1. amorphous AlOF (a-AlOF), ligand transfer F* + Hacac → acac* + HF, which hands acac to a top Al atom (originally bonded to 4 F and 2 O), 1.39 nm² cell: HSE06-D3(BJ)//r2SCAN+rVV10 (remark: r2SCAN+rVV10 missed its lab check on barriers; a higher saddle may lie on the way; a lower path may exist; one site of one small amorphous model; other bonds change too; the barrier may be largely the molecule's release from another site; the starting site has a lower form) E_a,rev (from the adsorbed products) 0.14 eV
2. Al-doped rutile TiO2 with 2 Al replacing Ti and 1 O vacancy per 16 formula units, lowest arrangement found, (001) film at +1% biaxial strain, space group Cm, the ideal rutile cell's axes a ≤ b: DFT (PBEsol) (remark: the same calculation in PBEsol on the r2SCAN+rVV10 structure missed its lab check; the rutile cell can't hold a distortion that may lower it) ion-clamped dielectric constant in the a direction 6.05, optical dielectric constant along the b axis 6.05, cc component of the high-frequency dielectric tensor ε_∞ 7.47